Compound; Case; Theory; Remark; Result
non-crystalline Si₃N₄ with 4.3 surface NH₂ and 4.3 surface NH per square nanometer; "reaction C5HF6O2* + H* → Hhfac at a full inhibitor layer of hexafluoroacetylacetone (enol) (bound by Hhfac + NH2* → C5HO2F6* + NH3; 1.7 per nm²), surface cell area 1.16 nm²"; r²SCAN+rVV10; "its edge-sharing tetrahedra may be unusually reactive; one patch of a glass that a learned potential made; the slab has a lower form"; length of the new N-Si bond in the product 1.80 Å
clean Si(001)-(2×1) surface; reaction NH3(g) → NH2* + H* (dissociative adsorption) at neighbouring atoms of two dimers in one row (bare Si and bare Si), 2.36 nm² supercell; r²SCAN+rVV10; the path was followed in a higher electronic state; "length of the new N-Si bond in the product 1.72 Å; length of the new H-Si bond in the product 1.49 Å"